First-principles data

Task: estimate the r2SCAN result for an O atom (bonded to 1 In, 1 Ga and 2 Zn; 3.82 Å from the defect) at an O vacancy (charge 0; the missing O was bonded to 2 In, 1 Ga and 1 Zn; nearest metals In at 1.8 Å, Zn at 1.9 Å, In at 2.3 Å, Zn at 3.2 Å and Ga at 3.2 Å) in a-In–Ga–Zn–O with cation ratio In:Ga:Zn = 1:3:2 (remark: not checked against measurements; a learned potential made the glass; includes a lasting rearrangement of the glass; with the core hole its sign may differ).
Answer: initial-state O 1s core-level shift (CLS) from the mean O binding energy in the defect-free film 0.16 eV and initial-state O 1s core-level binding energy shift relative to the same atom in the defect-free structure 0.01 eV

Q: What does DLPNO-CCSD(T)/CBS//B3LYP-D4 plus ωB97M-V/SMD solvation with no outer waters and a literature proton hydration energy give for the half-reaction [Te(OH)₆](aq) + 2 e⁻ ⇌ [TeO₃]²⁻(aq) + 3 H₂O (remark: the same calculation in ωB97M-V/SMD missed its lab check; the method's mean absolute error on like measurements is 0.29 V)?
A: The standard electrode potential vs SHE is 0.32 V.